GaIn2SeTe2 (P-3m1) by SevenNet-0 (machine-learned potential) → Hill shear modulus 14.38 GPa, Hill-averaged Young's modulus 38.66 GPa, C11 58.61 GPa, C12 28.03 GPa, C13 36.32 GPa, C33 55.09 GPa
N2TaW (Cmc2_1) by PET-OMAD-S (machine-learned potential) → Hill shear modulus 175.7 GPa, Hill-averaged Young's modulus 451.0 GPa, Poisson's ratio (Voigt–Reuss–Hill average) 0.283, polycrystalline longitudinal elastic wave velocity vl 6.083 km s⁻¹, S-wave velocity of the polycrystalline material 3.344 km s⁻¹, Debye temperature ΘD from the average sound velocity 508.8 K
PtScY (P4/nmm) by PET-OMat-S (machine-learned potential) (remark: doubtful: the cell is unstable against strain in DFT) → Hill shear modulus 10.71 GPa, Hill-averaged Young's modulus 30.78 GPa, C11 84.63 GPa, C12 77.33 GPa, C13 68.74 GPa, C33 146.6 GPa
Al3AsGa4N5P (Cm) by PET-MAD-S 1.6 (machine-learned potential) → Hill shear modulus 80.99 GPa, Hill-averaged Young's modulus 203.4 GPa, highest phonon frequency at q = 0 for the cell used in the calculation 737.5 cm^-1, ΔE_mix vs. Cm Ga4Al3N5P2 and Cm Ga4Al3N5As2 -1.265 meV/atom, Poisson's ratio (Voigt–Reuss–Hill average) 0.256, Vickers hardness HV from an empirical formula 12.23 GPa
KSbSe2 (R-3m) by PET-OMat-S+D3(BJ) (machine-learned potential) → Hill shear modulus 21.93 GPa, Hill-averaged Young's modulus 55.23 GPa, C11 70.85 GPa, C12 18.09 GPa, C13 26.32 GPa, C33 60.50 GPa
S3SeTl3V (R3m) by PET-OMat-S (machine-learned potential) → Hill shear modulus 6.32 GPa, Hill-averaged Young's modulus 17.12 GPa, highest phonon frequency at q = 0 for the cell used in the calculation 460.2 cm^-1, ΔE_mix vs. I-43m Tl3VS4 and I-43m Tl3VSe4 -3.150 meV/atom, Poisson's ratio (Voigt–Reuss–Hill average) 0.355, polycrystalline longitudinal elastic wave velocity vl 2.166 km s⁻¹
Cr3Ge4VZr4 (C2/m) by SevenNet-0 (machine-learned potential) → Hill shear modulus 43.96 GPa, Hill-averaged Young's modulus 120.5 GPa, highest phonon frequency at q = 0 for the cell used in the calculation 306.7 cm^-1, Poisson's ratio (Voigt–Reuss–Hill average) 0.370, polycrystalline longitudinal elastic wave velocity vl 5.440 km s⁻¹, S-wave velocity of the polycrystalline material 2.467 km s⁻¹
AlGaPSb (R3m) by PET-MAD-S 1.6 (machine-learned potential) → Hill shear modulus 35.74 GPa, Hill-averaged Young's modulus 90.32 GPa, C11 115.0 GPa, C12 39.10 GPa, C13 32.69 GPa, C33 134.5 GPa